{"compound": "a 4-layer stack of MoSe2 in AbA CaC AbA BcB stacking", "system": "sites lettered from the bottom, anions in capitals", "method": "LDA", "remark": "not checked against measurements; the LDA lacks long-range dispersion", "interlayer binding energy (per interface) [meV/Å²]": 12.89}
{"compound": "Ruddlesden-Popper Sr3Ti2O7", "system": "(001) film at -2% biaxial strain, space group Ccce", "method": "PBEsol", "remark": "not checked against measurements", "lowest zone-center optical phonon (24-atom cell, no LO-TO splitting) [cm-1]": 87, "highest zone-center optical phonon (24-atom cell, no LO-TO splitting) [cm-1]": 854}
{"compound": "Ru(0001) with one hcp-bound O atom per four top-layer Ru atoms (2×2 periodicity)", "system": "C atom (in C3H9AlN; bonded to 3 H and N; one of 3 alike) of reacted AlH3(NMe3) (split into C3H11AlN (on O and Ru) and H (on Ru)), at a coverage of 0.99/nm²", "method": "r2SCAN ΔSCF on r2SCAN+rVV10 geometries", "remark": "not checked against measurements; other products may be lower; the hole is probably overscreened in this small cell", "core-level C 1s binding-energy shift (relative to C bonded to 3 H and N in gaseous AlH3(NMe3), after adding the adsorbate-free surface's work function) [eV]": 0.34, "final-state (screening) part of the C 1s shift (relative to C bonded to 3 H and N in gaseous AlH3(NMe3), after adding the adsorbate-free surface's work function) [eV]": -1.28}
{"compound": "the gas-phase protolysis Ir(MeCp)(chd) + HCOOH → Ir(HCOO)(chd) + MeCpH", "system": "MeCpH: 1-methylcyclopentadiene, chd: 1,3-cyclohexadiene", "method": "transition-state theory with Eckart tunneling on r2SCAN-D4//ωB97X-D3(BJ)", "remark": "the same calculation in ωB97M-V missed its lab check on rates", "log10 of the rate constant in cm³ molecule⁻¹ s⁻¹ (100 °C, high-pressure limit)": -29.0, "log10 of the rate constant in cm³ molecule⁻¹ s⁻¹ (200 °C, high-pressure limit)": -26.0, "log10 of the rate constant in cm³ molecule⁻¹ s⁻¹ (300 °C, high-pressure limit)": -24.1, "log10 of the rate constant in cm³ molecule⁻¹ s⁻¹ (400 °C, high-pressure limit)": -22.7}